Simulation summary

baddeleyite-type hafnia, oxygen divacancy, charge +1, spin 1/2, on the O site with 4 Hf at a mean 2.20 Å and the O site with 3 Hf at a mean 2.08 Å, about C1 symmetry, nucleus: Hf with 6 O at 2.03 to 2.23 Å, 5.19 Å from the atom with the most spin
functional: DD-PBE0 on HSE06 geometries
remark: hardly checked against measurements for such a metal; the orbital term is left out, and may be large; the isotropic part lacks core polarization
isotropic ¹⁷⁷Hf hyperfine coupling a: 12.2 MHz
axial ¹⁷⁷Hf hyperfine coupling b (A∥ = a + 2b): 1.80 MHz